r²SCAN with HSE06 band edges predicts that a Cl atom occupying an O lattice site (Cl<sub>O</sub>) in lithium hexatitanate (Li<sub>2</sub>Ti<sub>6</sub>O<sub>13</sub>) (C2/m) (Wyck. 4i, x/a = 0.16, y/b = 0, z/c = 0.9) (remark: further charges may be stable) has a transition level above valence band (+1/0) of 3.88 eV and a transition level below conduction band (+1/0) of 0.75 eV.
HSE predicts that a Na vacancy (V<sub>Na</sub>) in B<sub>2</sub>BeNa<sub>2</sub>O<sub>5</sub> (C2/c) (remark: further charges may be stable) has a transition level above valence band (0/-1) of 0.90 eV and a transition level below conduction band (0/-1) of 5.86 eV.
DD-RSH-CAM predicts that an O vacancy (V<sub>O</sub>) in ordered In<sub>0.5</sub>Ga<sub>1.5</sub>O<sub>3</sub> (Cm) (Wyckoff position 2a (0.31, 0, 0.41)) (remark: further charges may be stable; The perfect crystal gains by a distortion that a defect or a carrier set off in another calculation, so it is probably unstable at 0 K, and these numbers are for the undistorted form) has a transition level above valence band (+2/0) of 4.00 eV and a transition level below conduction band (+2/0) of 0.67 eV.
r²SCAN+rVV10 with HSE06 band edges predicts that a C atom occupying a P lattice site (C<sub>P</sub>) in BaMg<sub>2</sub>P<sub>2</sub> (P-3m1) has a transition level above valence band (+1/0) of 0.22 eV, a transition level below conduction band (+1/0) of 1.57 eV, a transition level above valence band (0/-1) of 0.80 eV and a transition level below conduction band (0/-1) of 0.99 eV.
DD-RSH-CAM gives W on Ta's site in β-Li3TaO4 (C2/c) a transition level above valence band (+1/0) of 4.96 eV, a transition level below conduction band (+1/0) of 2.99 eV, a transition level above valence band (0/-1) of 6.06 eV, a transition level below conduction band (0/-1) of 1.89 eV, a transition level above valence band (-1/-2) of 6.07 eV and a transition level below conduction band (-1/-2) of 1.87 eV.
r²SCAN with HSE06 band edges predicts that Mg vacancy in MgAs2 (I4122) (remark: further charges may be stable) has a transition level above valence band (+2/0) of 0.14 eV, a transition level below conduction band (+2/0) of 1.35 eV, a transition level above valence band (0/-1) of 0.67 eV, a transition level below conduction band (0/-1) of 0.82 eV, a transition level above valence band (-1/-2) of 0.72 eV and a transition level below conduction band (-1/-2) of 0.77 eV.
DD-RSH-CAM predicts that the H interstitial (H<sub>i</sub>) in Bi<sub>25</sub>GaO<sub>39</sub> (P1) has a transition level above valence band (+1/-1) of 3.50 eV and a transition level below conduction band (+1/-1) of 0.54 eV.
HSE gives C on Si's site next to interstitial O in α-quartz SiO2 (P3221) a transition level above valence band (+1/0) of 1.72 eV and a transition level below conduction band (+1/0) of 6.06 eV.